Calculated properties

Calculations on the reaction RuO4 → RuO3* + O* at a full inhibitor layer of benzotriazole (bound by benzotriazole → C6H4N3* + ½ H2; 5.0 per nm²), less one molecule per cell, on clean (100) surface of TiN (1.78 nm² cell, gas at 10 Pa) with transition-state theory on rev-vdW-DF2//r2SCAN+rVV10 (remark: not checked against measurements; from a constrained structure, not a true saddle; the rate leaves out the wait in a deeper state, so may be far too fast; the top may be a constrained point on the way into the layer; with estimated vibrations) yield a log10 of the rate constant of the reverse reaction in s⁻¹ at 250 °C of -26.4 and a log10 of the reactive sticking coefficient at 250 °C of -9.6. With transition-state theory on rev-vdW-DF2//r2SCAN+rVV10, we obtain for the reaction [C2H5S]* + MoCl5 → Cl* + [C2H5S]MoCl4 at a full inhibitor layer of ethanethiol (bound by EtSH → C2H5S* + ½ H2; 6.1 per nm²) on bare tungsten(110) (1.48 nm² cell, gas at 10 Pa) (remark: not checked against measurements; each molecule is taken to wait as the bound ion; with estimated vibrations) a log10 of the rate constant of the reverse reaction in s⁻¹ at 400 °C of 11.5 and a log10 of the reactive sticking coefficient at 400 °C of -12.6. With transition-state theory on r2SCAN+rVV10, we obtain for the reaction O-H* + Si3H8 → O-SiH(SiH3)2* + H2 on amorphous Al2O3 with 7.2 OH per nm² (1.11 nm² cell, gas at 10 Pa) (remark: this method missed its lab check on sticking probabilities; a higher saddle may lie on the way; one patch of a glass that a learned potential made; other bonds change too; the slab has a lower form) a log10 of the rate constant of the reverse reaction in s⁻¹ at 250 °C of 1.8 and a log10 of the reactive sticking coefficient at 250 °C of -6.9. Calculations on the reaction N-H* + HfI4 → N-HfI3* + HI at a full inhibitor layer of butanal (bound by butanal → C4H8O*; 0.9 per nm²) on amorphous Si3N4 film surface with NH2 and NH site densities of 4.3 and 4.3 nm⁻², respectively (1.16 nm² cell, gas at 10 Pa) with transition-state theory on rev-vdW-DF2//r2SCAN+rVV10 (remark: not checked against measurements; its edge-sharing tetrahedra may be unusually reactive; one patch of a glass that a learned potential made; other bonds change too; the slab has a lower form; with estimated vibrations) yield a log10 of the rate constant of the reverse reaction in s⁻¹ at 250 °C of 7.9, an Arrhenius desorption energy E_des of the gaseous product, T = 250 °C of 0.69 eV and a log10 of the rate coefficient for desorption of the gaseous product in s⁻¹ at 250 °C of 9.2. Calculations on the reaction C4H10N* → C4H9* + HN* at a full inhibitor layer of butylamine (bound by BuNH2 → C4H10N* + ½ H2; 5.9 per nm²) on bare molybdenum(110) (1.54 nm² cell) with transition-state theory on r2SCAN+rVV10 (remark: this method missed its lab check on layers' densities and losses; the products may lie far above their lowest places; with estimated vibrations) yield a log10 of the rate constant of the reverse reaction in s⁻¹ at 250 °C of -2.6. With transition-state theory on optB88-vdW//r2SCAN+rVV10, we obtain for the reaction HfCp(NMe2)3 → C11H22HfN3* + H* (by C-H scission; HfCp(NMe2)3 = (cyclopentadienyl)tris(dimethylamido)hafnium) at a full inhibitor layer of pivalic acid (bound by tBuCOOH → C5H9O2* + ½ H2; 3.4 per nm²) on bare copper(111) (1.48 nm² cell, gas at 10 Pa) (remark: not checked against measurements; a product has no bond to the surface, and might desorb; an unconfirmed saddle; the inhibitors move aside, over an unknown barrier; with estimated vibrations) a log10 of the rate constant of the reverse reaction in s⁻¹ at 250 °C of 6.9. Calculations on the reaction Ru(cymene)(chd) → C16H21Ru* + H* (by C-H scission; Ru(cymene)(chd) = (1,3-cyclohexadiene)(p-cymene)ruthenium) at a full inhibitor layer of bis(dimethylamino)dimethylsilane (bound by SiMe2(NMe2)2 → SiC6H17N2* + ½ H2; 1.9 per nm²), less one molecule per cell, on bare Ru(0001) (1.57 nm² cell, gas at 10 Pa) with transition-state theory on rev-vdW-DF2//r2SCAN+rVV10 (remark: not checked against measurements; a spectator ligand has slipped on or left its metal; from a constrained structure, not a true saddle; the top may be a constrained point on the way into the layer; with estimated vibrations) yield a log10 of the rate constant of the reverse reaction in s⁻¹ at 250 °C of -0.4. Calculations on the reaction OH* + imidazole → N2C3H3* + H2O on amorphous SiO2 with 4.1 OH per nm² (1.45 nm² cell, gas at 10 Pa) with transition-state theory on optB88-vdW//r2SCAN+rVV10 (remark: r2SCAN+rVV10 missed its lab check on sticking probabilities; one patch of a glass that a learned potential made; the reference surface relaxed to a lower form; the slab has a lower form) yield a log10 of the rate constant of the reverse reaction in s⁻¹ at 250 °C of 8.9 and a log10 of the reactive sticking coefficient at 250 °C of -12.2. With transition-state theory on rev-vdW-DF2//r2SCAN+rVV10, we obtain for the reaction HfCl4 → HfCl3* + Cl* at a full inhibitor layer of HCOOH (bound by HCOOH + OH* → CHO2* + H2O; 6.7 per nm²), less one molecule per cell, on amorphous HfO2 surface with an OH density of 6.7 nm⁻² (1.19 nm² cell, gas at 10 Pa) (remark: not checked against measurements; from a constrained structure, not a true saddle; one patch of a glass that a learned potential made; other bonds change too; with estimated vibrations) a log10 of the rate constant of the reverse reaction in s⁻¹ at 250 °C of -0.7.